Calculated properties

## amorphous InGaZnO4 (cooled at 3 K/ps), In atom (neighbours O at 2.04, 2.11, 2.20 and 2.27 Å; nearest metal In at 3.09 Å; 2.08 Å from the defect) with the most spin in its sphere at an O vacancy (charge +1; the missing O was bonded to 3 In; nearest metals In at 2.1 Å, In at 2.2 Å, In at 2.3 Å, Zn at 2.9 Å and Ga at 3.4 Å)
LAK on r2SCAN geometries results
remark: a learned potential made the glass; this form is never the stable one in HSE06
s-orbital spin population in the atom's PAW sphere: 0.086 electrons
p component of the local spin magnetization in the PAW sphere: 0.049 electrons
spin-up minus spin-down d occupation in the atom's PAW sphere: 0.004 electrons

## amorphous multicomponent oxide with In, Ga and Zn cations in a mole ratio of 3:1:2, In atom (neighbours O at 2.08, 2.09, 2.12, 2.19 and 2.33 Å; nearest metal Ga at 3.15 Å; 2.22 Å from the defect) at an O vacancy (charge +1; the missing O was bonded to 4 In; nearest metals In at 1.9 Å, In at 2.2 Å, In at 2.3 Å, In at 2.4 Å and Ga at 3.4 Å)
LAK on r2SCAN geometries results
remark: a learned potential made the glass; it may ionize in a larger cell
s-orbital spin population in the atom's PAW sphere: 0.002 electrons
p component of the local spin magnetization in the PAW sphere: -0.001 electrons
spin-up minus spin-down d occupation in the atom's PAW sphere: 0.002 electrons

## amorphous multicomponent oxide with In, Ga and Zn cations in a mole ratio of 2:1:2, O atom (neighbours Zn at 1.90 Å (which has 4 O), Zn at 1.94 Å (4 O), In at 2.08 Å (4 O); 3.11 Å from the defect) at an O vacancy (charge +1; the missing O was bonded to 3 In; nearest metals In at 2.1 Å, In at 2.2 Å, In at 2.6 Å, In at 3.3 Å and Zn at 3.5 Å)
r²SCAN results
remark: a learned potential made the glass; this form is never the stable one in HSE06
s-orbital spin population in the atom's PAW sphere: 0.005 electrons
p component of the local spin magnetization in the PAW sphere: 0.049 electrons

## amorphous In-Zn oxide (In:Zn = 5:1), In atom (neighbours O at 2.03, 2.11, 2.13 and 2.18 Å; nearest metal In at 3.23 Å; 2.34 Å from the defect) at an O vacancy (charge +1; the missing O was bonded to 3 In; nearest metals In at 2.0 Å, In at 2.0 Å, In at 2.3 Å, Zn at 3.4 Å and Zn at 3.5 Å)
LAK on r2SCAN geometries results
remark: a learned potential made the glass; it may ionize in a larger cell; this form is never the stable one in HSE06
s-orbital spin population in the atom's PAW sphere: 0.012 electrons
p component of the local spin magnetization in the PAW sphere: 0.002 electrons
spin-up minus spin-down d occupation in the atom's PAW sphere: 0.004 electrons

## a-In-Ga-O (cation ratio In:Ga = 1:5), O atom (neighbours Ga at 1.87 Å (which has 3 O), Ga at 1.92 Å (4 O), In at 2.19 Å (5 O); 2.37 Å from the defect) at an O vacancy (charge +1; the missing O was bonded to 1 In and 3 Ga; nearest metals Ga at 1.9 Å, Ga at 2.2 Å, Ga at 2.3 Å, In at 2.5 Å and Ga at 3.4 Å)
HSE06 on r2SCAN geometries results
remark: a learned potential made the glass; this form is never the stable one in HSE06
s-orbital spin population in the atom's PAW sphere: 0.009 electrons
p component of the local spin magnetization in the PAW sphere: 0.043 electrons

## amorphous multicomponent oxide with In, Ga and Zn cations in a mole ratio of 1:3:6, Ga atom (neighbours O at 1.83, 1.84 and 1.88 Å; nearest metal Ga at 2.78 Å; 1.69 Å from the defect) with the most spin in its sphere at an O vacancy (charge +1; the missing O was bonded to 2 Ga and 1 Zn; nearest metals Ga at 1.7 Å, Ga at 1.8 Å, Zn at 2.6 Å, Zn at 3.2 Å and Ga at 3.3 Å)
LAK on r2SCAN geometries results
remark: a learned potential made the glass; this form is never the stable one in HSE06
s-orbital spin population in the atom's PAW sphere: 0.044 electrons
p component of the local spin magnetization in the PAW sphere: 0.080 electrons
spin-up minus spin-down d occupation in the atom's PAW sphere: 0.013 electrons

## a-In-Zn-O (cation ratio In:Zn = 1:2), In atom (neighbours O at 2.12, 2.12, 2.18 and 2.30 Å; nearest metal Zn at 3.00 Å; 2.17 Å from the defect) with the most spin in its sphere at an O vacancy (charge +1; the missing O was bonded to 1 In and 3 Zn; nearest metals In at 2.2 Å, Zn at 2.4 Å, Zn at 2.5 Å, Zn at 2.6 Å and Zn at 3.3 Å)
LAK on r2SCAN geometries results
remark: a learned potential made the glass; the structure isn't a minimum in HSE06; it may ionize in a larger cell; this form is never the stable one in HSE06
s-orbital spin population in the atom's PAW sphere: 0.125 electrons
p component of the local spin magnetization in the PAW sphere: 0.083 electrons
spin-up minus spin-down d occupation in the atom's PAW sphere: -0.001 electrons

## a-Ga-Zn-O (cation ratio Ga:Zn = 1:1), O atom (neighbours Ga at 1.88 Å (which has 4 O), Ga at 1.91 Å (4 O), Ga at 1.92 Å (4 O); 2.91 Å from the defect) at an O vacancy (charge +1; the missing O was bonded to 1 Ga and 2 Zn; nearest metals Ga at 1.6 Å, Zn at 1.6 Å, Zn at 2.5 Å, Ga at 3.3 Å and Ga at 3.3 Å)
r²SCAN results
remark: a learned potential made the glass; this form is never the stable one in HSE06
s-orbital spin population in the atom's PAW sphere: 0.010 electrons
p component of the local spin magnetization in the PAW sphere: 0.063 electrons

## a-Ga-Zn-O (cation ratio Ga:Zn = 1:5), H atom (neighbours Zn at 1.71 Å (which has 3 O), Zn at 1.72 Å (3 O); nearest O at 2.60 and 2.62 Å) at an O vacancy holding one H (charge 0; as H on metal; the missing O was bonded to 1 Ga and 3 Zn; nearest metals Ga at 1.7 Å, Zn at 2.0 Å, Zn at 2.0 Å, Zn at 2.2 Å and Zn at 3.1 Å)
r²SCAN results
remark: a learned potential made the glass; this form is never the stable one in HSE06
s-orbital spin population in the atom's PAW sphere: 0.022 electrons

## amorphous multicomponent oxide with In, Ga and Zn cations in a mole ratio of 1:3:2, Zn atom (neighbours O at 1.94, 1.97, 2.09 and 2.49 Å; nearest metal In at 2.92 Å; 2.02 Å from the defect) at an O vacancy (charge +1; the missing O was bonded to 1 In, 1 Ga and 1 Zn; nearest metals Ga at 1.7 Å, Zn at 2.0 Å, In at 2.5 Å, Ga at 3.1 Å and In at 3.5 Å)
HSE06 on r2SCAN geometries results
remark: a learned potential made the glass; this form is never the stable one in HSE06
s-orbital spin population in the atom's PAW sphere: 0.024 electrons
p component of the local spin magnetization in the PAW sphere: 0.034 electrons
spin-up minus spin-down d occupation in the atom's PAW sphere: 0.010 electrons

## Ga₂O₃ in the amorphous phase, O atom (neighbours Ga at 1.84 Å (which has 3 O), Ga at 1.94 Å (5 O), Ga at 1.99 Å (6 O); 2.9 Å from the defect) at an O vacancy (charge +1; the missing O was bonded to 3 Ga; nearest metals Ga at 1.6 Å, Ga at 1.9 Å, Ga at 2.3 Å, Ga at 3.0 Å and Ga at 3.7 Å)
LAK on r2SCAN geometries results
remark: a learned potential made the glass; this form is never the stable one in HSE06
s-orbital spin population in the atom's PAW sphere: 0.005 electrons
p component of the local spin magnetization in the PAW sphere: 0.054 electrons

## amorphous multicomponent oxide with In, Ga and Zn cations in a mole ratio of 1:1:2, In atom (neighbours O at 2.14, 2.14, 2.21 and 2.27 Å; nearest metal In at 3.40 Å; 2.09 Å from the defect) with the most spin in its sphere at an O vacancy holding two H (charge +1; as H2; the missing O was bonded to 2 In and 2 Zn; nearest metals In at 2.1 Å, Zn at 2.3 Å, In at 2.6 Å, Zn at 3.0 Å and Ga at 3.4 Å)
LAK on r2SCAN geometries results
remark: a learned potential made the glass; it may ionize in a larger cell; this form is never the stable one in HSE06
s-orbital spin population in the atom's PAW sphere: 0.183 electrons
p component of the local spin magnetization in the PAW sphere: 0.084 electrons
spin-up minus spin-down d occupation in the atom's PAW sphere: 0.003 electrons